Simulation summary

Compound  Case  Method  Remark  Hydrogen binding energy with respect to interstitial H 6.3 Å into amorphous In<sub>3</sub>GaZn<sub>2</sub>O<sub>8</sub> (positive = bound), Fermi level in the middle of the amorphous In<sub>3</sub>GaZn<sub>2</sub>O<sub>8</sub> band gap [eV]  H binding energy relative to interstitial H 6.3 Å into a-In<sub>3</sub>GaZn<sub>2</sub>O<sub>8</sub>, positive if bound, E<sub>F</sub> at the CBM of a-In<sub>3</sub>GaZn<sub>2</sub>O<sub>8</sub> [eV]
N_O with added H near the a-HfO<sub>2</sub>/a-In<sub>3</sub>GaZn<sub>2</sub>O<sub>8</sub> interface  0.5 Å into the a-In<sub>3</sub>GaZn<sub>2</sub>O<sub>8</sub> from interface 1  r2SCAN  one site in one model; includes a wider rearrangement of the stack; not checked against measurements  0.76  1.44